zinc-blende GaN (110), 6.4 Å thick film by GGA-PBE (remark: doubtful: it includes the strain energy of another functional's geometry) => specific surface energy 1.81 J/m2
ordered In$_{0.5}$Ga$_{0.5}$N (110) (I$\bar{4}$2d, No. 122), 5.1 Å thick film by PBE0@PBE => conduction band minimum below the vacuum level 4.27 eV
wurtzite ZnS (P63mc) by HSE => calculated widest gap in the density of states around E$_{F}$ 3.442 eV, calculated E$_{gap}$ (HOMO-LUMO) 3.442 eV; vs experiment: band gap = 3.91 eV (2H, 2 K, gap at Gamma)
AlB2-type TiB$_{2}$, neutral B vacancy defect (VB), 24-atom simulation cell, Ti-rich chemical potentials by r²SCAN => formation energy E$_{f}$ 1.99 eV
ordered Mn$_{2}$RuSi$_{0.75}$Ge$_{0.25}$ (P$\bar{4}$3m, No. 215) by GGA-PBEsol (remark: doubtful: the average over energy may be far from the value at the Fermi level itself, and can even change the other way) => spin polarization P close to the Fermi level 71.50 %
yttrium scandium aluminum nitride (YScAlN$_{3}$) (P3m1, No. 156) by r²SCAN (remark: doubtful: it includes the strain energy of another functional's geometry) => formation enthalpy -1.73 eV atom⁻¹
zirconium nitride (ZrN) (P6$_{3}$/mmc, No. 194), neutral interstitial B atom (B$_{\mathrm{i}}$), 36-atom simulation cell, Zr-rich chemical potentials by LDA (remark: doubtful: it includes the strain energy of another functional's geometry) => formation energy E$_{f}$ 3.37 eV
Sr2HfTiO6 (P4/mbm) by GGA-PBEsol => formation enthalpy -3.39 eV atom⁻¹
β-quartz SiO$_{2}$ by SCAN (remark: doubtful: it includes the strain energy of another functional's geometry) => formation enthalpy -3.08 eV atom⁻¹; vs experiment: SiO2 (cristobalite): formation enthalpy = -909.5 kJ/mol (298 K)
Al$_{2}$PCl$_{2}$Br (P2/m, No. 10), substitutional Ti on the Al site (TiAl) (next to 2 Br, 1 Cl and 1 P), on 1 of 8 sublattice sites by r²SCAN+D3(BJ) => net magnetic moment of the simulation cell (spin only) 1 Bohr magnetons, maximum local spin moment 0.751 Bohr magnetons
ZnAl$_{2}$O$_{4}$ spinel, neutral Zn vacancy defect (VZn), 28-site supercell by LDA => net magnetic moment of the simulation cell (spin only) 2 Bohr magnetons, maximum local spin moment 0.449 Bohr magnetons
ordered Mg$_{3}$PSb$_{0.5}$As$_{0.5}$ (C2/m, No. 12) by PET-OMAD-S (machine-learned potential) => volume per atom 23.3 Å3/atom
GeSb2Te4 (R-3m), Br substituting for Te (next to 3 Sb and 3 Te), 1 in 16 by PET-OMat-S (machine-learned potential) => substitution energy E$_{sub}$ -0.25 eV
Mg$_{6}$Zn$_{2}$BN (P4/mmm, No. 123) by BLYP => DOS near E$_{F}$ (about ±0.4 eV) 0.395 states/eV per atom
ordered In$_{0.5}$Ga$_{0.25}$Al$_{0.25}$P (P3m1, No. 156), substitutional Ge on the Al site (GeAl), on 1 of 4 sublattice sites by PET-OMat-S+D3(BJ) (machine-learned potential) => substitution energy E$_{sub}$ 1.43 eV
ordered AlP$_{0.5}$As$_{0.5}$ (Pm, No. 6) by HSE => calculated widest gap in the density of states around E$_{F}$ 2.051 eV, calculated E$_{gap}$ (HOMO-LUMO) 2.051 eV